Computed values

HISS predicts that a neutral N vacancy in Ba6AgN (space group #148) (32-atom cell) has a density of states within about 0.4 eV of the Fermi level of 0.908 states/eV per atom.
DFT-r2SCAN predicts that a Hf-for-Lu substitution (HfLu) in Lu$_4$NiGa$_{12}$ (space group Im$\bar{3}$m) (substituted fraction x = 1/8) has a density of states within about 0.4 eV of the Fermi level of 0.262 states/eV per atom.
DFT (LDA) gives a neutral Se-site vacancy (VSe) in La$_4$As$_3$Se (space group P2/c) (32-atom host supercell) a density of states within about 0.4 eV of the Fermi level of 0.361 states/eV per atom.
DFT-HSE06 gives a Co-for-Rh substitution (CoRh) in La$_2$Rh$_3$Ni (space group R$\bar{3}$m) (substituted fraction x = 1/12) a density of states within about 0.4 eV of the Fermi level of 0.487 states/eV per atom.
DFT-PBEsol gives Ba$_2$VO$_4$ (space group Fmmm) a density of states within about 0.4 eV of the Fermi level of 0.351 states/eV per atom, a spin polarisation near the Fermi level of 69.31 % and a largest spin moment on one atom of 0.690 μB.
SG4 gives As substituting for Si (site 1 of 2) in Hf5Si4 (space group P41212) (1 in 16) a density of states within about 0.4 eV of the Fermi level of 0.489 states/eV per atom.
DFT-HSE06 predicts that SrRh$_6$GeAs$_3$ (space group P$\bar{6}$m2) has a density of states within about 0.4 eV of the Fermi level of 0.343 states/eV per atom.
BLYP predicts that an In-for-Al substitution (InAl) in LaPd$_2$Al$_3$ (space group P6/mmm) (16.7% In doping) has a density of states within about 0.4 eV of the Fermi level of 0.472 states/eV per atom.
DFT-r2SCAN predicts that a neutral C vacancy (next to 3 Hf and 3 Sc) in Sc3HfSn2C2 (space group P3m1) (32-atom cell) has a density of states within about 0.4 eV of the Fermi level of 0.382 states/eV per atom.
rev-vdW-DF2 gives a neutral Rh-site vacancy (VRh) in La$_4$Rh (space group I4$_1$/amd) (30-atom host supercell) a density of states within about 0.4 eV of the Fermi level of 1.286 states/eV per atom.
DFT-PBEsol gives an Au-for-Rh substitution (AuRh) in ordered RhGa$_{0.25}$Al$_{0.75}$ (space group P4/mmm) (substituted fraction x = 1/16) a density of states within about 0.4 eV of the Fermi level of 0.450 states/eV per atom.
DFT-r2SCAN predicts that ScZrTi$_2$P$_2$ (space group I4mm) has a density of states within about 0.4 eV of the Fermi level of 0.699 states/eV per atom.
WC predicts that a neutral La-site vacancy (VLa) (next to 1 Ge, 2 S and 3 Te) in ordered La$_3$GeTe$_{1.5}$S$_{0.5}$ (space group P$\bar{1}$) (36-atom host supercell) has a density of states within about 0.4 eV of the Fermi level of 0.335 states/eV per atom.
DFT (LDA) predicts that IrB (space group Cmcm) has a density of states within about 0.4 eV of the Fermi level of 0.143 states/eV per atom.
DFT (LDA) predicts that Mo$_3$Rh (space group Pm$\bar{3}$n) has a density of states within about 0.4 eV of the Fermi level of 1.195 states/eV per atom.
r2SCAN+SOC gives a Hg-for-Al substitution (HgAl) (next to 5 Al, 4 Co and 1 Sc) in ScCo$_4$Al$_8$ (space group Immm) (substituted fraction x = 1/16) a density of states within about 0.4 eV of the Fermi level of 0.653 states/eV per atom.